We ran r2SCAN on HSE06 geometries on a vacancy on the nitrogen sublattice in beta-Si3N4 (charge +2, spin 1/2, on the N site with 3 Si at a mean 1.73 Å, about Cs symmetry, nucleus: N with 3 Si at 1.68 to 1.76 Å, 1.68 Å from the atom with the most spin, mean of 2 alike) (remark: this charge is never the stable one) and found that its C_Q(¹⁴N) is -1.87 MHz and its atomic spin population (Voronoi partitioning) is 0.044 electrons.